Calculated properties

Nb5C4N [R-3m, #166] (P = 10 GPa) was studied in MACE-MPA-0 (machine-learned potential), where its volume per atom equals 11.0 Å^3/atom.